Calculated properties

r²SCAN+rVV10 gives InHgSeI (P3m1, #156) an energy above the convex hull of 20 meV per atom, an atomization energy per atom of 2.36 eV per atom, a calculated density of 6.64 g/cc and an energy of formation including the spin-orbit interaction of -0.473 eV per atom.